First-principles data

| crystal | functional | remark | ΔE for host + Al(s) → host with Al replacing one Co + Co(s, ferromagnetic) [eV] |
|---|---|---|---|
| Al_Co defect 3.0 Å beneath the Co/Si-terminated (100) surface of CoSi | r2SCAN+rVV10 on rescaled rev-vdW-DF2 geometries | the same calculation in rev-vdW-DF2 missed its lab check on pure metals; the slab may have a lower magnetic state; the clean slab may be magnetic | 1.13 |